Simulation summary

Task: estimate the r2SCAN result for Ga₄ZnSr₂Ge₃ in #115.
Answer: reflectivity for light of wavelength 450 nm 60 %, reflectivity for light of wavelength 550 nm 63 %, reflectivity for light of wavelength 633 nm 61 % and reflectivity for light of wavelength 650 nm 61 %